Computed values

crystal, system, method, minimum F-W distance between adsorbate F and surface W [Å], largest change in Si-F bond length on adsorption [Å]
SiMe3F adsorbed on bare W(110), "coverage 0.88 per nm², intact", r2SCAN+rVV10, 2.31, 0.050